CuAl2-type iron distannide, (1 0 1)-oriented surface
functional: r2SCAN meta-GGA
work function φ: 4.29 eV

La6SbBr8 (space group R-3, No. 148), (0001)-oriented surface
functional: r2SCAN+rVV10
work function φ: 3.82 eV

Zr3GeSi (space group Cmmm, No. 65), (1 2 0)-oriented surface
functional: r2SCAN meta-GGA
work function φ: 3.82 eV

In2Bi (space group P63/mmc, No. 194), (0001)-oriented surface
functional: RPBE
work function φ: 3.80 eV

ZrRhCu2 (space group I4/mmm, No. 139), (1 1 1)-oriented surface
functional: r2SCAN+rVV10
work function φ: 4.31 eV

BaCaSn2 (space group Cmcm), (021) surface
functional: r2SCAN meta-GGA
work function φ: 2.51 eV

YPdSn (space group Pnma, No. 62), (2 0 1)-oriented surface
functional: r2SCAN meta-GGA
work function φ: 3.61 eV

GdRuIn5 (space group P4/mmm), (112) surface
functional: r2SCAN+rVV10
work function φ: 4.23 eV

Ba3Pt (space group Cmmm, No. 65), (0 1 0)-oriented surface
functional: r2SCAN meta-GGA
work function φ: 2.33 eV

Ti3Pt7 (space group C2/m, No. 12), (1 1 -2)-oriented surface
functional: r2SCAN meta-GGA
work function φ: 5.03 eV

Zr6O2N (space group Pnnm, No. 58), (1 1 2)-oriented surface
functional: r2SCAN meta-GGA
work function φ: 3.31 eV

Pd5Se2 (space group C2/c, No. 15), (3 1 0)-oriented surface
functional: r2SCAN meta-GGA
work function φ: 5.06 eV